First-principles data

AlP:Ge (F-43m, N_Ge = 3.8×10²⁰ cm⁻³, 1.56% of Al sites) (regularly spaced neutral dopants, constrained to the pristine r2SCAN cell, no SO coupling) was studied in TASK on r2SCAN geometries (remark: the same calculation in HSE06 missed its lab check; dopant states pin the Fermi level, so the carrier count is an estimate), where its calculated change in E_g with doping (host-like valence edge to host-like conduction edge) equals -0.011 eV. A freestanding NW (wire axis ∥ [110], D = 0.99 nm) of Al3Os2 (No. 139) (25 atoms/cell, cell formula Al15Os10) was studied in PBEsol + non-self-consistent spin-orbit coupling on rescaled r2SCAN geometries (remark: partly reconstructed from the ideal cut; functionals differ widely on its moments), where its electronic density of states at the Fermi energy, N(E_F) equals 0.692 states/(eV atom). Within r2SCAN meta-GGA, an In atom (bonded to 5 O and 1 H; to 5 O without the defect; 2.26 Å from the defect) at an O vacancy holding one H (charge +1; as H on metal; the missing O was bonded to 4 In; nearest metals In at 2.2 Å, In at 2.3 Å, In at 2.3 Å, In at 2.4 Å and In at 3.6 Å) in non-crystalline In-Ga oxide of metal composition In:Ga = 3:1 (remark: not checked against measurements; a learned potential made the glass; without the cell's charged background, about 0.2 eV higher per unit of positive charge; with the core hole its sign may differ) is found to have an initial-state In 1s core-level shift (CLS) from the mean In binding energy in the defect-free film of 0.02 eV and an initial-state In 1s core-level shift (CLS) from the same atom's binding energy in the pristine structure of -0.10 eV. Within PBEsol with spin-orbit coupling, a single layer of SnS-type SnGeSeTe with Ge and Se in the upper sublayer and Sn and Te in the lower sublayer (optimized from a polar starting geometry) (remark: not checked against measurements; another form is lower than the polar one) is found to have a calculated band gap of 0.62 eV. Within RPBE//rev-vdW-DF2, the reaction Ti(N(CH3)2)3(Cp)* → Ti(cyclo[CCHCHCHCH])(N(CH3)2)3* + H* on Si/Ti-terminated C54-TiSi2(131) (axes a < b < c) (remark: the barrier may be too low, as DFT didn't follow the whole path) is found to have an E_TS − E(gas-phase reactant) of 0.48 eV. the antipolar Pbca phase of ZrO2 with Al and V substituted on 6.25% and 6.25% of the cation sites, respectively (fully relaxed, single Zr28Al2V2O64 SQS) was studied in DFT-LDA (remark: not checked against measurements), where its minimum pseudocubic lattice parameter equals 4.935 Å, its second-longest pseudocubic lattice parameter equals 4.998 Å and its longest cell edge in the pseudocubic setting equals 5.161 Å. A platinum atom occupying a tin lattice site in cassiterite (SnO2) (spin magnetic moments of 1 and 0 μB in charge states +1 and 0, respectively) was studied in HSE06 hybrid DFT (remark: such values missed their lab check), where its reorganization energy in charge state +1, from the optimized geometry of charge state 0 equals 0.68 eV, its Huang–Rhys factor for lattice relaxation after the charge-state change 0 → +1, evaluated in charge state +1 equals 12, its effective mode energy in charge state +1, one-dimensional +1/0 configuration coordinate equals 48 meV, its reorganization energy in charge state 0, from the optimized geometry of charge state +1 equals 0.74 eV, its Huang–Rhys factor for lattice relaxation after the charge-state change +1 → 0, evaluated in charge state 0 equals 12 and its effective mode energy in charge state 0, one-dimensional +1/0 configuration coordinate equals 52 meV. Within r2SCAN on HSE06 geometries, an aluminum vacancy defect next to a nitrogen atom occupying an oxygen lattice site in theta-Al2O3 (charge 0, spin 1, on the Al site with 4 O at a mean 1.77 Å and the O site with 3 Al at a mean 1.83 Å, about Cs symmetry, nucleus: Al with 4 O at 1.76 to 1.84 Å and 1 N at 2.30 Å, 2.3 Å from the atom with the most spin, mean of 2 alike) (remark: the isotropic part lacks core polarization) is found to have a ²⁷Al isotropic hyperfine coupling constant of -3.65 MHz and a ²⁷Al anisotropic hyperfine constant b (A∥ = a + 2b) of 1.72 MHz. A substitutional tin impurity next to a substitutional platinum impurity in Si-I (charge -1, spin 1/2, about C1 symmetry, nucleus: Pt with 3 Si at 2.31 Å and 1 Sn at 2.56 Å, part of the defect and with the most spin) was studied in PBEsol on HSE06 geometries (remark: transition-metal guests' couplings missed their lab check; not a gapped ground state in this method; sensitive to the k-mesh; much of the isotropic part may be the PAW potential's error; rough, as it's sensitive to the k-mesh; the orbital term is left out, and may be large), where its A_iso(¹⁹⁵Pt) equals -37.0 MHz. Within HSE06 on r2SCAN geometries, an O atom (bonded to 2 In and 2 Zn; 3.55 Å from the defect) at an O vacancy (charge 0; the missing O was bonded to 3 In; nearest metals In at 1.7 Å, In at 2.1 Å, In at 3.4 Å, In at 3.6 Å and In at 3.8 Å) in amorphous In-Zn oxide (In:Zn = 2:1) (remark: such values missed their lab check; a learned potential made the glass; it may ionize in a larger cell; the sign means little, as η is near 1) is found to have an oxygen-17 quadrupolar coupling C_Q of 3.50 MHz. A loss peak (mostly the O-H stretch of hydrogen-bonded OH bonded to Ga) in the infrared difference spectrum (after less before, reacting groups only, field normal to the surface, 20 cm-1 line width) of the step O-ZrCl3* + H2O → O-ZrCl2(OH)* + HCl (earlier: ZrCl4 binds at O-H and loses Cl as HCl) on InGaZnO4 (amorphous, surface OH: 6.9 nm⁻²) (slab model with a cell area of 1.2 nm²) was studied in r2SCAN+rVV10 (remark: not checked against measurements; one small patch, and a learned potential made the glass; other bonds also changed, which the equation doesn't show; the product may have lower forms), where its IR int. loss (normalized per cell, height-matched single line) equals 1.1 km/mol. Within HSE06 on r2SCAN geometries, an O atom (bonded to 1 Ga and 2 Zn; 3.67 Å from the defect) at an O vacancy (charge +2; the missing O was bonded to 2 In and 2 Zn; nearest metals Zn at 2.1 Å, In at 2.3 Å, In at 2.3 Å, Zn at 2.4 Å and Zn at 3.5 Å) in amorphous In-Ga-Zn oxide (In:Ga:Zn = 2:1:3) (remark: such values missed their lab check; a learned potential made the glass) is found to have an oxygen-17 quadrupolar coupling C_Q of 3.32 MHz. Within DFT (PBEsol), Pca2₁ HfO2 with 6.25% Gd on cation sites and 3.12% F on anion sites (stress-free, one Hf30Gd2O62F2 SQS, homogeneous ferroelectric reversal, oxygen shifting across the cation planes via the Pbcm phase) (remark: not checked against measurements) is found to have an energy of the switched state referenced to the as-built state, dopants staying on the same sites of 6.4 meV per formula unit and a P_s along c (ΔP/2) of 66.7 μC/cm². An ordered monolayer of the amine C18H39N (R-NH2 → RNH2*, R = octadecyl) on clean β-Ga2O3 (010) surface (2.91 molecules/nm², 2 per cell) was studied in BEEF-vdW on rev-vdW-DF2 geometries (remark: this kind of calculation missed its lab check; such changes were mostly too negative; includes a rearrangement of the surface), where its vacuum level shift ΔE_vac on coating, excluding band bending equals -1.75 eV. the TiN/Al0.67Sc0.33N/TiN stack in short circuit ((0001)-oriented wurtzite film, Ti-terminated (111) electrodes) (8 cation planes thick, ordered alloy with zigzag chains of the rarer cation, rock-salt TiN strained to fit the film, single domain, with Y in place of all the outermost cations at its top interface, polarized away from the top interface) was studied in LDA on r2SCAN+rVV10 geometries (remark: not checked against measurements; the electrode is strained by up to 5.6%; carriers spilled into the film in r2SCAN+rVV10, so barriers and fields reflect a pinned band edge, not the interface), where its electric field across the film thickness (negative when opposing the polarisation) equals 13.2 MV/cm. The etch step CHF3(g) → CHF2 (on 1 O) + F (on 1 W) (CHF3 breaking its C-F bond) on bare m-WO3(001) surface (in-plane supercell area: 1.08 nm2) was studied in transition-state theory on r2SCAN+rVV10 (remark: not checked against measurements; a lower path may exist), where its log10 of the rate per vacant site in s⁻¹ for barrier crossing from the gas phase, 1 Torr and 25 °C equals -17.4, its log10 of the rate per vacant site in s⁻¹ for barrier crossing from the gas phase, 1 Torr and 250 °C equals -9.5, its log10 of the rate per vacant site in s⁻¹ for barrier crossing from the gas phase, 1 Torr and 600 °C equals -5.0, its base-10 logarithm of the forward rate constant in s⁻¹ at 25 °C, with the adsorbed state as the initial state equals -14.9, its base-10 logarithm of the forward rate constant in s⁻¹ at 250 °C, with the adsorbed state as the initial state equals -3.5 and its base-10 logarithm of the forward rate constant in s⁻¹ at 600 °C, with the adsorbed state as the initial state equals 2.7. the H3PO4-promoted aqueous-phase hydrolysis of the Si-O linkage in the Si(OSiH3)2F-OSiH3 cluster representing SiO2 (explicit solvation by 3 further H2O, 1 mol dm⁻³ etchant, by an associative mechanism) was studied in LC-ωPBE-D3(BJ)/SMD//B3LYP-D4 (remark: this method missed its lab check), where its ΔG(separated reactants → adduct IM3) at 25 °C equals 50.7 kJ/mol. (Al_Mg)_2(V_Mg)_1 in rock-salt MgO, 16-f.u. cell (lowest-energy config. found, stress = 0, SG I4/mmm) was studied in r2SCAN+rVV10 (remark: not checked against measurements), where its average bond length at the Mg sites equals 2.081 Å, its shortest nearest-neighbour bond length at Mg sites equals 1.957 Å, its Mg effective coordination number equals 5.9, its Δr_max(Mg) from the ideal site equals 0.06 Å, its average bond length at the Al sites equals 1.930 Å and its shortest nearest-neighbour bond length at Al sites equals 1.838 Å. SiO2 (No. 136) (rutile type, tensile loading in the [110] direction, transverse and shear stresses relaxed) was studied in DFT (PBEsol), where its tensile Cauchy stress σ at a strain of 1% equals 5.34 GPa and its tensile Cauchy stress σ at a strain of 2.5% equals 12.4 GPa. SF6 on free-standing single-layer h-BN (molecular adsorbate, areal density 0.74 nm⁻²) was studied in HSE06-D3//r2SCAN+rVV10 (remark: not checked against measurements), where its adsorbate binding energy E_b (more negative = stronger binding) equals -0.20 eV. Within DFT-LDA, a bilayer of WSiGeN4 (N-Si-N-W-N-Ge-N from the bottom) on WSi2N4 sliding from AbBcBbA BaAcAaB to AbBcBbA CbBaBbC stacking (anion positions in capital letters, lowest plane first, strained to remove the lattice mismatch) (remark: not checked against measurements; the LDA lacks long-range dispersion) is found to have an interlayer binding energy (in AbBcBbA BaAcAaB stacking) of 13.26 meV/Å². InGaZnO4 (R3m) with Si on 4% of the Ga sites (4.9×10²⁰ cm⁻³) (crystal with Ga and Zn in separate layers, periodic array of neutral dopants, at the undoped r2SCAN lattice, no spin-orbit coupling) was studied in TASK on r2SCAN geometries (remark: not checked against measurements), where its ΔE_V on doping (host-core aligned) equals -0.024 eV, its band-unfolding weight of the VBM state equals 96 %, its silicon character of the valence band edge equals 0.0 %, its conduction-band shift ΔE_c relative to the undoped crystal, aligned at the host cores equals -0.046 eV, its remaining spectral weight at the bottom of the conduction band equals 100 % and its proportion of the CBM wavefunction residing on Si equals 0.5 %. a single Ag atom adsorbed on W(211) was studied in RPBE (remark: the same calculation in r2SCAN+rVV10 missed its lab check on barriers), where its E_d (hopping, easiest direction) equals 0.208 eV and its hopping barrier in the direction with the second-lowest diffusion barrier equals 0.455 eV. Within CCSD(T)//ωB97X-D3(BJ), the gas-phase formation of SiF2I2 and HF from SiF3I and HI by protonolysis is found to have a molar reaction enthalpy Δ_rH at T = 298 K of 78.3 kJ/mol. Within rev-vdW-DF2, a single Rh adatom on bare hexagonal La2O3(0001) (adsorption only, no surface reaction) (remark: the same calculation in r2SCAN+rVV10 missed its lab check) is found to have a single-atom adsorption strength relative to the gas-phase atom (higher = more strongly bound) of 2.67 eV. Within HSE06 hybrid DFT, O-deficient site (V_O) with 2 F added, close to the a-La2O3/a-SiO2 interface (0.5 Å deep in a-La2O3, measured from interface 1) (remark: one site in one model; not checked against measurements) is found to have a ΔE_pass relative to F2 molecules, E_F at mid-gap of a-La2O3 (negative = exothermic) of -10.01 eV and a reaction energy of defect + 2 HF → passivated defect + H2 (negative if exothermic), Fermi level at mid-gap of amorphous La2O3 of -4.20 eV. Within HSE06 ΔSCF on r2SCAN+rVV10 geometries, an O atom (in C9H21O3Ti; bonded to C and Ti; accepting an H bond from O; one of 3 alike) of the adsorbed product of the step O-H* + Ti(OiPr)4 → O-Ti(OiPr)3* + iPrOH on hydroxylated wurtzite ZnO(10-10), with 3.0 terminal OH, 3.0 bridging OH and 3.0 H2O per nm² (coverage 0.75 per nm²) (remark: its lab check passed, but had no case like this; the product may have lower forms) is found to have an O 1s BE (vs. E_vac of the adsorbate-free surface, one-point calibration to experiment) of 535.88 eV and an E_B(O 1s) − E_B(substrate O 1s) of 0.93 eV. SiH2(NHtBu)2 adsorbed on a free monolayer of MoS2, with one top S in 16 missing (molecular adsorbate, areal density 0.72 nm⁻²) was studied in r2SCAN+rVV10, where its E_def,surf equals 0.00 eV, its adsorbate deformation energy equals 0.01 eV, its adsorbate-surface interaction energy E_int at the adsorbed geometry equals -0.69 eV and its dispersion component of the adsorption energy from the nonlocal correlation functional equals -0.55 eV. Within rev-vdW-DF2, SiH3N(CH3)2 adsorbed at 3.4 acac nm⁻² precoverage on the Si-terminated CoSi2(111) surface (1.49 nm² cell, acac: acetylacetonate) (remark: the layer has a lower arrangement that the search missed; a rough estimate, and no saddle; the path's top lies elsewhere) is found to have a barrier to passage of the molecule through the surface layer, measured from the gas phase of 0.75 eV. Within HSE06 hybrid DFT, an oxygen vacancy defect next to an yttrium atom occupying a germanium lattice site in α-quartz GeO2 (charge 0, spin 1/2, about C1 symmetry, nucleus: O with 2 Ge at 1.79 to 1.82 Å and 1 Y at 2.62 Å, part of the defect, 1.82 Å from the atom with the most spin) (remark: this charge is never the stable one) is found to have a ¹⁷O isotropic hyperfine coupling constant of -57.2 MHz, an anisotropic ¹⁷O hyperfine coupling constant b (A∥ = a + 2b) of -21.1 MHz, an electric quadrupole interaction constant eQV_zz/h of O-17 of 6.89 MHz, an asymmetry parameter of the electric-field-gradient (EFG) tensor of 0.61, an integrated spin magnetization in the atom's Voronoi volume of 0.125 electrons and an integrated s spin density inside the atomic PAW sphere of 0.007 electrons. Within r2SCAN meta-GGA, an O atom (bonded to 3 In and 1 Ga at 1.93 to 2.29 Å) in amorphous In-Ga oxide (In:Ga = 1:2) (defect-free, quenched sample 3) (remark: such values missed their lab check; a learned potential made the glass) is found to have an oxygen-17 quadrupolar coupling C_Q of 2.30 MHz and an EFG tensor asymmetry of 0.76. Within HSE06 hybrid DFT, interstitial silicon in ordered Ga0.875Al0.125As (No. 216) (ordered alloy) (remark: a charge may not be stable; a lower state may be missing; the guest may have taken a host atom's site; spin-orbit coupling matters here, and is left out; this method missed its lab check) is found to have a charge-state transition level (4+/2+) referenced to the VBM of 0.03 eV and a charge-state transition level (4+/2+) under the CBM of 1.46 eV.